Computed values

Formula & Space group & Case & Theory & Remark & Result \\
\hline
SiO$_2$(101) (α-cristobalite, 4.9 single silanols/nm²) & - & band of the O-H stretch of weakly hydrogen-bonded OH bonded to Si (2 modes per cell) at the reacting site before the step O-Ru(C5H5)* + HCOOH → O-Ru(O2CH)* + CpH (earlier: RuCp2 binds at O-H and loses Cp as CpH), 1.6 nm² per periodic cell & r2SCAN+rVV10 & - & avg. bond length (stretching bonds) 0.969 Å; bond-parallel Cartesian force constant k$_∥$ between the two bonded atoms 46.7 eV/Å²; d$_{HB}$(H···O) 2.26 Å \\
reaction CoH(PF3)4(g) + 1/2 H2O2(g) → Co(s) + 4 PF3(g) + H2O(g) & - & - & RPBE//rev-vdW-DF2 & this method missed its lab check, putting depositions too far uphill & ΔE$_{rxn}$ (electronic) -0.31 eV; ΔG$_{rxn}$ (200 °C, each gas at 1 bar) -3.20 eV; ΔG$_{rxn}$ (300 °C, each gas at 1 bar) -3.76 eV; ΔG$_{rxn}$ (400 °C, each gas at 1 bar) -4.31 eV \\
α-Al2O3 & R-3c & Ge on Al's site next to Hf on Al's site, charge -1, spin 1/2, about C3 symmetry, nucleus: Al with 6 O at 1.85 to 1.98 Å, 4.73 Å from the atom with the most spin, mean of 3 alike & HSE06 & the isotropic part lacks core polarization & ²⁷Al principal hyperfine constant A$_{ii}$ (smallest in magnitude) 4.62 MHz; aluminum-27 A-tensor principal value ranked second by magnitude 4.70 MHz; largest-magnitude principal value of the ²⁷Al hyperfine tensor 5.74 MHz \\
amorphous ternary oxide containing indium and zinc in a mole ratio of 2 to 1 & - & In atom (bonded to 5 O; to 6 O without the defect; 3.00 Å from the defect) at an O vacancy with one H 2.8 Å away (charge -1; as H on metal; the missing O was bonded to 3 In; the metals nearest to the vacant site are In at 1.4 Å, Zn at 2.0 Å, Zn at 2.4 Å, In at 2.5 Å and Zn at 3.2 Å) & HSE06 on r2SCAN geometries & such values missed their lab check, which had only other elements; a learned potential made the glass; the structure isn't a minimum in HSE06; it may ionize in a larger cell; metals trap two of the electrons, and in HSE06 such forms are almost never as stable as charge +1 & quadrupole coupling constant C_Q of ¹¹⁵In 225 MHz \\
tetragonal strontium titanium trioxide & I4/mcm, #140 & substitutional Co on the Ti site, charge -1, spin 2, about C1 symmetry, nucleus: Co with 6 O at 1.85 to 2.03 Å, part of the defect and with the most spin & r2SCAN on HSE06 geometries & the ground state is unsure; some of the distortion may be the host's own & Voronoi atomic spin population ρ 3.048 electrons \\
beta-gallium sesquioxide & C2/m, #12 & pair made of substitutional Ti on the Ga site and substitutional F on the O site, charge +1, spin 1/2, on the O site with 3 Ga at a mean 1.91 Å and the Ga site with 6 O at a mean 2.00 Å, about C1 symmetry, nucleus: Ti with 5 O at 1.95 to 2.14 Å and 1 F at 2.14 Å, part of the defect and with the most spin & PBEsol on HSE06 geometries & - & Voronoi atomic spin population ρ 0.771 electrons \\
pristine Nb(110) & - & ordered monolayer of the thiol C4H10S (R-SH → RS* + ½ H2, R = butyl), grafting density 3.72 molecules/nm², 2 per simulation cell & BEEF-vdW on rev-vdW-DF2 geometries & not checked against measurements & average reaction energy per adsorbate (uncoated surface and gas as reference, negative = favourable) -2.69 eV; bare-substrate work function 4.68 eV \\
amorphous InGaZnO_x (In/Ga/Zn molar ratio 1/1/2) & - & Zn atom (neighbours O at 2.03, 2.03, 2.05 and 2.15 Å; H at 1.76 Å; nearest metal Zn at 2.75 Å; 1.76 Å from the defect) at interstitial H (charge -1; as H on metal; nearest metals Zn at 1.8 Å, Zn at 1.8 Å, Zn at 2.5 Å, Zn at 2.7 Å and In at 3.0 Å) & HSE06 ΔSCF on r2SCAN geometries & not checked against measurements; a learned potential made the glass; usually not the lowest form at this charge; without the cell's charged background, about 0.2 eV higher per unit of positive charge & Zn 2p binding energy relative to the average for zinc in the defect-free film -0.28 eV \\
β-Si$_3$N$_4$(0001) with respective NH$_2$ and NH surface densities of 6.0 and 6.0 nm⁻² & - & reaction N-H* + Si2H6 → N-SiH2(SiH3)* + H2 (first ligand exchange), A$_{cell}$ = 1.50 nm² & r2SCAN+rVV10 & - & Hirshfeld charge Q$_{Hirsh}$ (reacting Si, TS) 0.23 e; post-reaction HOMO level of the slab relative to E$_{vac}$ (any gaseous by-product removed) -4.63 eV; vacuum-referenced LUMO level of the slab after the step and desorption of any gaseous product -0.73 eV; outward dipole moment change Δμ per cell after the reaction step, relative to the surface before it, excluding any gas-phase product -0.31 e Å \\
shorted parallel-plate capacitor made of (0001)-oriented WZ Al$_{0.75}$Y$_{0.25}$N and (111)-oriented, tantalum-terminated TaC electrodes & - & idealized single-domain stack with sharp interfaces, film of 8 cation planes with minority cations ordered in zigzag chains, its in-plane lattice imposed on TaC (NaCl prototype) & RPBE on r2SCAN+rVV10 geometries & the same calculation in r2SCAN+rVV10 missed its lab check; the electrode is strained by up to 6.2%; includes any change in the interface's bonding & change in electron Schottky barrier height on polarization reversal (P away from minus toward the electrode) -0.27 eV \\
Ti-O bond breaking by H2O in the water-solvated Ti(OH)$_2$F-OTi(OH)$_3$ cluster model of TiO$_2$ & - & pure-water hydrolysis, 3 explicit water molecules added & ωB97M-V/SMD//B3LYP-D4 & this method missed its lab check; includes the metal's uptake of water; the metal may hold too few waters; forms with a further bridge, which can be much lower, were left out & electronic energy change on forming the reactant complex from the isolated reactants -84.7 kJ/mol; electronic energy of the Ti–O bond-breaking TS with respect to the isolated reactants -44.2 kJ/mol; E$_{el}$(product complex) − E$_{el}$(separated reactants) -43.0 kJ/mol \\
indium monophosphide (InP) & F$\bar{4}$3m, #216 & copper on the indium sublattice at the In-core 90° Shockley partial dislocation, Burgers vector 1/6⟨112⟩, line along ⟨110⟩, glide plane (111), core structure: glide set, with the double-period reconstruction, one defect per 16.7 Å of line & r2SCAN & this method missed its lab check in Si & binding energy to the dislocation (positive = attractive) at a Fermi level 0.54 eV above the VBM 1.48 eV; binding energy to the dislocation (positive = attractive) at a Fermi level 1.03 eV above the VBM 0.37 eV \\
amorphous InGaZnO_x (In/Ga/Zn molar ratio 5/1/6) & - & O atom (bonded to 1 In and 3 Zn; 3.11 Å from the defect) at interstitial H (charge -1; as H on metal; nearest metals Zn at 1.6 Å, Zn at 1.7 Å, In at 3.1 Å, In at 3.4 Å and Zn at 3.4 Å) & r2SCAN & such values missed their lab check; a learned potential made the glass; usually not the lowest form at this charge; includes a lasting rearrangement of the glass & ¹⁷O quadrupole coupling C_Q (eQV_zz/h) -1.01 MHz; electric field gradient asymmetry parameter 0.73 \\
HfZrO4 & Pc & Al on Hf's site next to Ta on Hf's site, polar orthorhombic phase, Hf and Zr in alternate (001) planes, charge +1, spin 1/2, about C1 symmetry, nucleus: Ta with 7 O at 1.92 to 2.28 Å, part of the defect, 4.18 Å from the atom with the most spin & DD-PBE0 on HSE06 geometries & transition-metal guests' couplings missed their lab check; the PAW potential made test molecules' isotropic parts too large; the isotropic part lacks core polarization & isotropic hyperfine interaction parameter for tantalum-181 -0.02 MHz \\
zinc blende SiGe & - & pair made of substitutional Sb on the Si site and substitutional P on the Ge site, an ordered alloy, charge 0, atom: Sb with 3 Ge at 2.61 to 2.62 Å and 1 P at 3.24 Å, part of the defect & r2SCAN & - & ground-state q$_{Bader}$(Sb) 0.04 e \\
amorphous InGaZnO_x (In/Ga/Zn molar ratio 2/1/1) & - & Ga atom (with a share of the trapped electrons; neighbours O at 1.84, 1.87 and 1.90 Å; nearest metal In at 2.65 Å; 1.56 Å from the defect) at an O vacancy with one H 2.6 Å away (charge -1; as H on metal; the missing O was bonded to 1 In, 1 Ga and 2 Zn; the metals nearest to the vacant site are Ga at 1.6 Å, In at 1.7 Å, Zn at 2.2 Å, Zn at 2.3 Å and Zn at 3.6 Å) & LAK ΔSCF on r2SCAN geometries & not checked against measurements; a learned potential made the glass; metals trap two of the electrons, and in HSE06 such forms are almost never as stable as charge +1; without the cell's charged background, about 0.2 eV higher per unit of positive charge & Ga 2p binding energy relative to the average for gallium in the defect-free film -0.56 eV \\
rutile TiO2 & P42/mnm & Zn on Ti's site, net spin 0 μB at charge 0 and 1 μB at charge -1, in a metastable form at charge -1 & HSE06 & one charge is never the lowest (negative U); depends on the cell's size; such values missed their lab check & relaxation energy in charge state -1, from the equilibrium geometry of charge state 0 0.56 eV \\
amorphous HfOF$_2$ (a-HfOF$_2$) & - & reaction Hf(NMe2)3* + F* → Hf vacancy + HfF(NMe2)3(g) at a top Hf atom (originally bonded to 6 F), 1.39 nm² slab cell & HSE06-D3(BJ)//r2SCAN+rVV10 & not checked against measurements; one site of one small amorphous model & E$_{des}$(etch product) 3.37 eV \\
breakup of surface-bound SiH$_3$I into an adsorbed SiH$_2$I fragment and one hydrogen adatom on the scandium/silicon-terminated (010) face of ScSi (c the shortest axis, b the longest) & - & - & harmonic transition-state theory on rev-vdW-DF2 & this method missed its lab check on barriers; the path may rise further; the barrier may be far too high, as the path may not begin at the reactant's lowest pose; it probably has a faster way to split; only an estimate, as no saddle converged & log10 of the reactive uptake coefficient per gas-surface collision at T = 300 °C 0.0 \\
bare Ru(0001) surface & - & one impact of a neutral 25 eV O atom, normally incident on a substrate at 0 K, aimed 0.1 Å off the outermost ruthenium atom, along a line 0.10 Å from top-layer ruthenium and 1.48 Å from ruthenium 2.0 Å beneath the top & r2SCAN molecular dynamics & not checked against measurements; the pseudopotentials make the closest collision's repulsion too high; one trajectory, not a mean & N$_{broken}$ (slab bonds, final) 0.00 \\
surface reaction CNH* → CN* + H* on aluminum-terminated D023-ZrAl$_3$(110) & - & - & r2SCAN+rVV10//rev-vdW-DF2 & the same calculation in rev-vdW-DF2 missed its lab check & reaction barrier measured from the adsorbed reactant 1.06 eV \\
pristine Ir(111) & - & ordered monolayer of the thiol C11H25NS (R-SH → RS* + ½ H2, R = 11-aminoundecyl), grafting density 3.93 molecules/nm², 1 per simulation cell & r2SCAN+rVV10 on rev-vdW-DF2 geometries & not checked against measurements; a thicker slab probably binds a little more strongly & average reaction energy per adsorbate (uncoated surface and gas as reference, negative = favourable) -2.92 eV \\
reaction Rh(cyclo[CH2CH2CHCHCH2CHCHCH])(Cp)* → Rh(Cp)* + cyclo[CH2CH2CHCHCH2CHCHCH]* on Rh(211) & - & - & r2SCAN+rVV10//rev-vdW-DF2 & the same calculation in rev-vdW-DF2 missed its lab check; an adsorbate's ring lies on the surface, and has nearly left its metal; the slab's lower magnetic state isn't used & reaction barrier measured from the adsorbed reactant 0.21 eV \\
Ge substituting for Ru in amorphous Ru$_{70}$Ta$_{30}$ & - & site average & r2SCAN & not checked against measurements; a learned potential made the glass & substitutional defect formation energy (bulk Ge and bulk Ru reservoirs) -0.42 eV \\
MgZnO$_2$ in space group Pmc2₁ doped to 1.3×10²¹ cm⁻³ with Ga on the Zn sublattice (6.25% of sites) & - & ordered alloy, neutral dopants in a periodic supercell, undoped r2SCAN lattice parameters, without SOC & LAK on r2SCAN geometries & not checked against measurements & Fermi energy referenced to the CBM (RBA, dopant-free host, same electron density) 1.084 eV; g(E$_F$) of the undoped host in the rigid-band model at equal electron concentration 2.3e+21 per eV per cm³ \\
m-zirconium(IV) oxide & - & pair made of a H interstitial and substitutional Ta on the Zr site, charge -1, spin 1/2, about C1 symmetry, nucleus: O with 3 Zr at 2.15 to 2.20 Å, 1 H at 2.25 Å and 1 Ta at 2.25 Å, 2.25 Å from the atom with the most spin & HSE06 & - & isotropic part of the ¹⁷O hyperfine tensor 2.21 MHz; ¹⁷O dipolar hyperfine coupling T (A∥ = a$_{iso}$ + 2T) -2.29 MHz; nuclear quadrupole coupling constant of ¹⁷O 0.86 MHz; asymmetry parameter η 0.88; Voronoi atomic spin population ρ 0.021 electrons \\
zinc blende aluminum monophosphide & - & Au interstitial & r2SCAN & a lower state may be missing & number of unpaired spins in charge state +1 0.0; number of unpaired spins in charge state 0 1 \\
hydroxylated (0001) surface of wurtzite ZnO with 5.6 bridging OH groups per nm² & - & O atom (in HO2; bonded to H and O, and to Zn of the surface; accepting an H bond from O, donating an H bond to O) of reacted H2O2 (split into HO2 (on Zn) and H (on O)), areal coverage of 0.92 per square nanometer & r2SCAN ΔSCF on r2SCAN+rVV10 geometries & the slab has an unscreened polarization field; the slab's own field lowers the top's lines by roughly 0.2 eV against the substrate's; other products may be lower & E$_B$(O 1s) (adsorbate-free surface E$_{vac}$ = 0, calibrated to one experimental line) 535.60 eV; ΔBE(O 1s) vs. the substrate peak 2.33 eV; initial-state O 1s chemical shift referenced to the substrate signal 1.34 eV \\
ScAl & Pm-3m & Fe migration by the vacancy mechanism, on Al's site, paired with a vacancy of Al & PBEsol on r2SCAN geometries & not checked against measurements; the whole cell distorts, so it may depend on the cell's size; an upper bound; activation energies built on it missed their lab check & migration barrier in all three dimensions 2.75 eV; energy of the highest solute–vacancy exchange transition state above the lowest-energy solute–vacancy pair 2.21 eV \\
MgZn$_3$Se$_4$ & P$\bar{4}$3m, #215 & substitutional Ba on the Zn site, alloy with ordered site occupancies & r2SCAN & - & number of unpaired spins in charge state +1 1; number of unpaired spins in charge state 0 0.0 \\
H interstitial near the SiO$_2$/4H-SiC(11$\bar{2}$0) interface & - & 2.2 Å into amorphous SiO$_2$ from interface 1, bonded to 1 O at charge +1 and to 1 O at charge -1, E$_F$ at the VBM of 4H-SiC, relative to H$_2$ molecules & HSE06 & one site in one model; includes a wider rearrangement of the stack; the defect moves or rebonds away from this site; its depth differs with its charge; not checked against measurements & defect formation energy in charge state +1 -4.15 eV \\
monoclinic hafnium(IV) oxide & P2$_1$/c, #14 & substitutional Os on the Hf site, charge +3, spin 1/2, about C1 symmetry, nucleus: Hf with 7 O at 2.03 to 2.27 Å, 3.46 Å from the atom with the most spin & r2SCAN on HSE06 geometries & - & Voronoi atomic spin population ρ 0.005 electrons \\